DFT results

When the Se_Zn defect in cubic CdZn3Se4 (#215) is calculated with r2SCAN with HSE06 band edges (remark: further charges may be stable), the (2+/1+) level relative to the valence band maximum is 0.15 eV, the (2+/1+) level's depth below the conduction band minimum is 1.95 eV, the (1+/0) level relative to the valence band maximum is 0.56 eV, the donor ionization energy (1+/0) is 1.54 eV, the (0/2-) level relative to the valence band maximum is 1.72 eV and the (0/2-) level's depth below the conduction band minimum is 0.37 eV.

When Sr on Au's site in K3Au3Sb2 (R-3m) is calculated with r2SCAN+rVV10 with HSE06 band edges (remark: further charges may be stable), the (1+/0) level relative to the valence band maximum is 1.38 eV and the donor ionization energy (1+/0) is 0.01 eV.

We ran HSE06 on the V_Be defect in orthorhombic Be2PN3 (#36) and found that its (1-/2-) level relative to the valence band maximum is 2.19 eV and its (1-/2-) level's depth below the conduction band minimum is 4.14 eV.

When the Nb_U defect in rhombohedral Tm6UO12 (#148) is calculated with HSE06 (remark: 4f levels left out), the (1+/1-) level relative to the valence band maximum is 0.85 eV and the (1+/1-) level's depth below the conduction band minimum is 2.87 eV.

We ran HSE06 on the In_Ti defect in rutile TiO2 (remark: further charges may be stable) and found that its (1+/0) level relative to the valence band maximum is 0.00 eV, its donor ionization energy (1+/0) is 3.40 eV, its acceptor ionization energy (0/1-) is 0.26 eV and its (0/1-) level's depth below the conduction band minimum is 3.14 eV.

When the In_Ge defect in type-II clathrate Ge (Wyckoff position 96g (0.07, 0.07, 0.37)) is calculated with r2SCAN with HSE06 band edges, the acceptor ionization energy (0/1-) is 0.61 eV and the (0/1-) level's depth below the conduction band minimum is 0.81 eV. As measured, Ge (diamond, Fd-3m) has a defect level above the valence band of 0.0112 eV (for In, acceptor). As measured, Ge (phase not stated) has a defect level above the valence band of 0.0112 eV (for In, 50 to 100 K, acceptor, electrical measurement).

We ran r2SCAN with HSE06 band edges on O vacancy in BaLa2PtO5 (P4/mbm) (site 2b at 0 0 0.5) (remark: further charges may be stable) and found that its (2+/0) level relative to the valence band maximum is 1.57 eV and its (2+/0) level's depth below the conduction band minimum is 2.10 eV.

We ran HSE06 on the Te_Sb defect in α-Mg3Sb2 and found that its (1+/0) level relative to the valence band maximum is 0.62 eV and its donor ionization energy (1+/0) is 0.00 eV.